DFT results

Crystal  Case  Functional  Remark  Energy of segregation from the middle of the slab (negative if exothermic) [eV per Si]
a free-standing (-111) film of 6 cation layers cut from monoclinic (P21/c) HfO2  with 2 H2O taken up on each face, doped with 1 Si for Hf per 44 Å² cell, dopants in the outermost cation layer  LDA on r2SCAN+rVV10 geometries  the same calculation in r2SCAN+rVV10 missed its lab check; includes a lasting rearrangement of the host  -1.350